We ran r2SCAN+rVV10 on the reaction O-Zr(NEtMe)3* + H2O → O-Zr(NEtMe)2(OH)* + HNEtMe (co-reactant's ligand exchange; following O-H* + Zr(NEtMe)4 → O-Zr(NEtMe)3* + HNEtMe; the grafted Zr is bonded to one O and one OH of the surface) on OH-covered a-Ta<sub>2</sub>O<sub>5</sub> with 4.7 OH nm⁻² (1.27 nm² supercell) (remark: one patch of a glass that a learned potential made; other bonds change too) and found that its ΔE<sub>ZPE</sub> of the overall reaction, from separated reactants to separated products is 0.12 eV.
We ran r2SCAN+rVV10 on the reaction Al-O + H2O → Al-OH + H-O of one molecule with one Al-O bond in amorphous LaAlO3 (at one 1.71 Å bond picked for a low transition state, with the attacked Al bonded to 4 O, and the leaving O to 1 Al and 2 La at angles of 128° and 130° to the bond) (remark: a learned potential made the glass; other bonds change too; the attacked bond doesn't fully break; includes a lasting rearrangement of the glass) and found that its ΔZPE of reaction (vs. free molecule + bare glass) is 0.12 eV.
When the reaction Hf-O + HBr → Hf-Br + H-O of one molecule with one Hf-O bond in HfSiO<sub>4</sub> in non-crystalline form (for a single site chosen for its low-energy transition state, bond length 1.99 Å, the Hf under attack bound to 5 O and the departing O to 1 Si and 1 Hf at 109° to that bond) is calculated with r2SCAN+rVV10 (remark: a learned potential made the glass; other bonds change too; the attacked bond doesn't fully break), the ΔZPE of reaction (vs. free molecule + bare glass) is 0.15 eV.